DFT results

monoclinic ordered ZrGe0.5Si0.5O4 (#5) / DFT (PBEsol) / mean Zr–neighbor distance (4 nearest neighbors): 1.943 Å
PdPtSTe3, nanosheet / HSE06 hybrid DFT (remark: doubtful) / work function φ: 4.2 eV
In3Ga2P4Sb (P1), neutral Ga interstitial, 40-atom cell, from the pure elements / HSE06 hybrid DFT (remark: doubtful: it includes the strain energy of another functional's geometry) / ΔEf: 3.1 eV
monoclinic AsITe (#12), point defect Li_i^×, 36-atom cell / PBEsol+D3 / computed largest gap near EF: 0.470 eV / computed gap between the highest occupied and lowest unoccupied levels: 0.000 eV
trigonal ordered Cs0.5Na2.5Bi (11-20) (#156), 5.4 Å film / N12-SX / computed band gap: 0.5 eV
hexagonal AsHf4N2Sn (#187), point defect W_Hf (site 2 of 2), 1 in 16 / r2SCAN meta-GGA / DOS near EF (about ±0.4 eV): 0.357 states/eV per atom
tetragonal AlPd2Y3 (110) (#123), 7.3 Å film / MS-B86bl / work function φ: 3.2 eV
trigonal GeSe3Sn (#162), point defect Sb_Sn, 1 in 6 / DFT-LDA (remark: doubtful: the cells may differ in a second way, such as a distortion that only some of them made, so their differences needn't come from the stated change) / DOS near EF (about ±0.4 eV): 0.315 states/eV per atom